DFT results

mBEEF gives Y substituting for Sn in Cu3Sn in P63/mmc (1 in 6) (remark: doubtful: it includes the strain energy of another functional's geometry) a substitution energy of -0.18 eV. HSE06 gives Sn replacing Al (Sn$_\text{Al}$) (site 1 of 3) in Al1 Ga1 P1 Sb1 in Pm (1 in 12) (remark: doubtful: it includes the strain energy of another functional's geometry) a substitution energy of 1.88 eV. MS-PBEl predicts that Ta replacing Os (Ta$_\text{Os}$) in Br4 F2 Os1 Rb2 in C2/m (1 in 4) (remark: doubtful: it includes the strain energy of another functional's geometry) has a substitution energy of -5.26 eV. r2SCAN+rVV10 predicts that Cu replacing Pb (Cu$_\text{Pb}$) in lead(II) oxide in I4/m (1 in 12) has a substitution energy of 1.49 eV. LDA predicts that Ca replacing Zn (Ca$_\text{Zn}$) in LiNbO3-type zinc metatitanate in R3c (1 in 8) (remark: doubtful: it includes the strain energy of another functional's geometry) has a substitution energy of -3.68 eV. PBEsol predicts that Te replacing As (Te$_\text{As}$) (site 4 of 4) in As4 Ga3 In3 Sb2 in Pm (1 in 8) (remark: doubtful) has a substitution energy of 0.18 eV. r2SCAN+SOC gives S replacing P (S$_\text{P}$) in Ag2 Li2 P2 Sr1 in R-3m (1 in 8) a substitution energy of -0.44 eV. PBEsol predicts that Pb replacing Sn (Pb$_\text{Sn}$) in As4 Cd1 Ga2 Sn1 in I-42m (1 in 5) has a substitution energy of 0.69 eV. MS-PBEl predicts that Rh replacing Co (Rh$_\text{Co}$) in Co1 Ge1 Mg1 in P4/nmm (1 in 8) (remark: doubtful: it includes the strain energy of another functional's geometry) has a substitution energy of -0.78 eV. r2SCAN+rVV10 predicts that W substituting for Pb in β-PbO2 in P42/mnm (1 in 8) has a substitution energy of -5.07 eV. SOGGA predicts that Zr replacing Sc (Zr$_\text{Sc}$) in Au2 Rh1 Sc1 in I4/mmm (1 in 9) (remark: doubtful: it includes the strain energy of another functional's geometry) has a substitution energy of -0.24 eV. r2SCAN+D3(BJ) gives Se replacing Te (Se$_\text{Te}$) (site 3 of 3) in Pt3 S5 Sn1 Te3 in P1 (1 in 6) (remark: doubtful: it includes the strain energy of another functional's geometry) a substitution energy of -0.17 eV. r²SCAN gives Mn replacing Si (Mn$_\text{Si}$) in Mn5Si3-type Y$_5$Si$_3$ (1 in 12) a substitution energy of 2.70 eV. PBEsol predicts that Ga replacing Sn (Ga$_\text{Sn}$) in Ni3 Sn1 in P6$_3$/mmc (1 in 6) has a substitution energy of -0.24 eV. MACE-MPA-0 (machine-learned potential) gives Mo substituting for V (next to 12 V and 2 Zn) in V8Zn in I4/mmm (1 in 24) a substitution energy of -0.14 eV. rev-vdW-DF2 gives a substitutional Sc impurity (Sc$_\text{Ti}$) (14-fold site) in omega-phase titanium (1 in 36) (remark: doubtful: it includes the strain energy of another functional's geometry) a substitution energy of 0.18 eV.